First-principles data

Calculations on the aqueous equilibrium [Cu(H2O)4]⁺ + C5H10NO2S⁻ ⇌ [Cu(C5H10NO2S)(H2O)2] + 2 H2O (ligand, in any protonation state: L-methioninate) with ωB97M-V/C-PCM//B3LYP-D4 with no outer waters (remark: the same calculation in ωB97M-V/SMD missed its lab check) yield a log10 of the association constant at 25 °C of 15.0.
With HSE06-D3(BJ)//r2SCAN+rVV10, we obtain for the reaction SbH2* → SbH* + H* (decomposition of an adsorbed fragment; the group's H moves to a surface Ge atom that is bonded to its site, and its Sb atom bonds to a surface Ge atom that is bonded to its site) at neighbouring atoms of two dimers in one row (Ge-SbH2 and Ge-H) on otherwise adsorbate-free Ge(001)-(2×1) (cell cross-section 2.56 nm² parallel to the surface) (remark: not checked against measurements; a state with two lone dangling bonds may have a lower, spin-polarized form) a ΔE_rxn of -0.32 eV.
Calculations on a N_O-Ti_Hf pair in hafnium oxide (Pca21, no. 29) (charge 0, spin 1/2, on the O site with 3 Hf at a mean 2.10 Å, about C1 symmetry, nucleus: O with 3 Hf at 2.02 to 2.16 Å, 2.69 Å from the atom with the most spin) with r2SCAN on HSE06 geometries (remark: this charge is never the stable one; the electron may be partly the host's own; in a test radical the isotropic part was over 25% off the all-electron value) yield an isotropic hyperfine interaction with the oxygen-17 nucleus of -14.1 MHz and an anisotropic part b of the ¹⁷O hyperfine interaction (A∥ = a_iso + 2b) of -6.96 MHz.
Calculations on an O atom (bonded to 4 Ga; to 3 Ga without the defect; 3.50 Å from the defect) at an O vacancy (charge +2; the missing O was bonded to 3 Ga; nearest metals Ga at 1.9 Å, Ga at 1.9 Å, Ga at 2.1 Å, Ga at 3.2 Å and Zn at 3.5 Å) in amorphous oxide of Ga and Zn in the atomic ratio 2:1 with LAK on r2SCAN geometries (remark: such values missed their lab check; a learned potential made the glass; includes a lasting rearrangement of the glass) yield a ¹⁷O quadrupole coupling constant (C_Q) of 3.50 MHz.
With r2SCAN+rVV10, we obtain for perovskite BaTiO3 with 4 K for Ba and 4 Nb for Ti in 8 formula units (one quasi-random cell, stress-free, space group Cc) (remark: not checked against measurements) an average bond length dav of Nb of 1.987 Å, a length of the shortest bond to any niobium atom of 1.876 Å, an effective coordination number (ECN) of niobium of 5.8, a maximum displacement of niobium atoms from their ideal sites of 0.13 Å and a maximum displacement of oxygen atoms from their ideal sites of 0.08 Å.
With HSE06 on r2SCAN geometries, we obtain for an In atom (with a share of the trapped electrons; neighbours O at 2.14, 2.20, 2.22, 2.30 and 2.53 Å; nearest metal In at 2.93 Å; 2.17 Å from the defect) at an O vacancy holding one H (charge -1; as H on metal; the missing O was bonded to 2 In and 2 Zn; nearest metals In at 1.9 Å, Zn at 2.1 Å, Zn at 2.1 Å, In at 2.2 Å and Zn at 3.5 Å) in amorphous oxide of In and Zn in the atomic ratio 1:2 (remark: such values missed their lab check, which had only other elements; a learned potential made the glass; it may ionize in a larger cell; metals trap two of the electrons, and in HSE06 such forms are almost never as stable as charge +1) a ¹¹⁵In C_Q of 280 MHz and a ηQ of 0.32.
Calculations on an O atom (neighbours Ga at 1.80 Å (which has 4 O), In at 2.07 Å (6 O), In at 2.20 Å (4 O); 2.87 Å from the defect) at an O vacancy with one H 2.6 Å away (charge -1; as H on metal; the missing O was bonded to 2 In and 1 Ga; the metals nearest to the vacant site are Ga at 1.6 Å, In at 1.9 Å, In at 2.0 Å, Ga at 3.6 Å and In at 3.7 Å) in amorphous In-Ga oxide (In:Ga = 1:1) with LAK on r2SCAN geometries (remark: such values missed their lab check; a learned potential made the glass; metals trap two of the electrons, and in HSE06 such forms are almost never as stable as charge +1) yield a ¹⁷O quadrupole coupling constant (C_Q) of 4.84 MHz and a ηQ of 0.73.
Calculations on a C atom (bonded to H and 2 C) of intact adsorbed acetylacetone (enol) on (100)-oriented Si0.5Ge0.5 with a bare surface (tilted dimers, p(2×2) superstructure) (at a coverage of 0.82/nm²) with HSE06 ΔSCF on r2SCAN+rVV10 geometries (remark: one random arrangement of the alloy) yield a C 1s binding energy (referenced to the vacuum level of the adsorbate-free surface, calibrated to one measured line) of 288.94 eV.
Calculations on interstitial O near the interface of amorphous HfO2 on amorphous Al2O3 (3.1 Å into the amorphous HfO2 from interface 1, bonded to 2 Hf + 1 O at charge +2, bonded to 3 Hf at charge -2) with HSE (remark: one site in one model; the defect moves or rebonds away from this site; this method missed its lab check) yield an isotropic 17O hyperfine splitting constant of the atom bearing the most spin density, in the -1 charge state of -66.7 MHz.
Calculations on the reaction Ga-O + NH3 → Ga-NH2 + H-O of one molecule with one Ga-O bond in a-Ga2O3 (precursor complex for attack at the Ga of one GaO6 unit, on a typical 2.01 Å bond whose leaving O is shared by 3 Ga at 112° and 136° to it) with r2SCAN+rVV10 (remark: a learned potential made the glass; other bonds change too) yield an atoms-in-molecules (AIM) charge on the Ga undergoing attack of 1.98 e, an AIM charge on the departing oxygen atom of -1.30 e, a QTAIM charge of the molecule's N atom of -1.33 e and a Bader charge q(H) of the transferred atom of 0.47 e.
With r2SCAN molecular dynamics, we obtain for one impact of a neutral 5 eV Cl atom on amorphous SiO2 slab bearing 1.4 free OH groups per square nanometer (incident along the normal, aimed at a point 0.1 Å from the highest Si atom, on a line that passes 1.28 Å from O at the top and 1.96 Å from H 0.1 Å above the top, slab at 0 K, at the moment of the greatest force on the projectile) (remark: the total energy wasn't well conserved; one trajectory, not a mean; a learned potential made the glass) a kinetic energy of the projectile of 0.42 eV.
With RPBE on rescaled PBEsol geometries, we obtain for the (11-27) surface of Ti (P63/mmc) (unreconstructed, vicinal to (0001)) (remark: not checked against measurements) a workfunction of 3.4 eV. In the lab, Ti (hcp, P63/mmc) shows a work function of 4.33 eV.